{"formula": "NpFeRh2", "sg": "P4/mmm", "xc": "DFT-r2SCAN", "unscreened intraband plasma energy [eV]": 4.62, "smallest eigenvalue of the unscreened plasma frequency tensor [eV]": 4.42, "first (lowest) plasmon energy [eV]": 11.91, "solar absorptance αs (opaque) [%]": 43, "luminous transmittance of a 10 nm thick film [%]": 20, "hyperbolic spectral bandwidth Δ(ħω) [eV]": 0.00}
{"formula": "BaPd2BiAs", "sg": "P21/m", "xc": "DFT-r2SCAN", "theoretical band gap with SOC [eV]": 0.00}
{"formula": "Li4Mn3Sb(PO4)4", "sg": "P1", "xc": "r²SCAN+U", "effective mass of holes in the a direction [mₑ]": 3.8, "b-axis hole effective mass [mₑ]": 9.7}
{"formula": "NaHoP2O7", "sg": "P21/c", "xc": "DFT-r2SCAN", "Ho 5d orbital occupancy per atom": 1.1, "band center ε_5d − E_VBM of occupied Ho states [eV]": -3.27, "P 3p orbital occupancy per atom": 1.1, "band center ε_3p − E_VBM of occupied P states [eV]": -4.83, "O 2p orbital occupancy per atom": 5.0, "band center ε_2p − E_VBM of occupied O states [eV]": -2.42}
{"formula": "MoSe2", "sg": "P-6m2", "xc": "r²SCAN+rVV10", "remark": "elastically unstable", "elastic constant C11 [GPa]": 169, "elastic constant C12 [GPa]": 40.2, "elastic constant C13 [GPa]": 5.6, "elastic constant C33 [GPa]": 34.7, "elastic constant C44 [GPa]": -7.5}
{"formula": "Co2Pt", "sg": "C2/m", "xc": "DFT-r2SCAN", "ρλ along the worst axis [×10⁻¹⁶ Ω m²]": 12.4, "transport spin polarization [%]": 57}
{"formula": "BiClF8", "sg": "P-1", "xc": "r²SCAN+rVV10", "theoretical minimum direct band gap with spin-orbit coupling [eV]": 2.95}
{"formula": "Na2MgUS4", "sg": "P2/m", "xc": "DFT-r2SCAN", "volume per atom [Å³/atom]": 21.7}
{"formula": "RhF3", "sg": "C2/c", "xc": "DFT-HSE06", "theoretical Eg^dir [eV]": 2.46, "theoretical band gap with SOC [eV]": 2.34}
{"formula": "Fe6IrPt", "sg": "P4/mmm", "xc": "DFT-r2SCAN", "magnitude of ms(Ir) with SOC [μ_B]": 0.82, "magnitude of ms(Pt) with SOC [μ_B]": 0.55, "total ms (with SOC) [μB per formula unit]": 18.91}
{"formula": "Mg6PdIn", "sg": "P4/mmm", "xc": "DFT-r2SCAN", "E_form [eV atom⁻¹]": -0.22}
{"formula": "gallium(III) arsenide", "sg": "P42/mnm", "xc": "r²SCAN+rVV10", "E above hull [meV/atom]": 94, "cohesive energy Ec [eV atom⁻¹]": 3.39, "ρ [g/cm³]": 5.06, "expt.": "GaAs (F-43m): density 5.3161 g/cm³ (298 K, given as specific gravity); GaAs (zincblende, F-43m): cohesive energy 3.25 eV per atom"}
{"formula": "RhIr2Pd", "sg": "R-3m", "xc": "DFT-r2SCAN", "first-neighbor distance r(Rh–Ir) [Å]": 2.67, "shortest Pd–Pd bond length [Å]": 2.72}
{"formula": "Sr2Pt4GaAs3", "sg": "P-4m2", "xc": "DFT-r2SCAN", "mean Bader effective charge QB of Sr [e]": 1.43, "mean Bader effective charge QB of Pt [e]": -0.81, "mean Bader effective charge QB of Ga [e]": 0.54, "mean Bader effective charge QB of As [e]": -0.05}
{"formula": "A-site-ordered perovskite GdCu3Mn4O12", "xc": "r²SCAN+U", "E_form [eV atom⁻¹]": -1.85}
{"formula": "LaRu2Ge2B", "sg": "P4/mmm", "xc": "DFT-r2SCAN", "mean Bader effective charge QB of La [e]": 1.50, "mean Bader effective charge QB of Ru [e]": -0.30, "mean Bader effective charge QB of Ge [e]": -0.28, "mean Bader effective charge QB of B [e]": -0.33}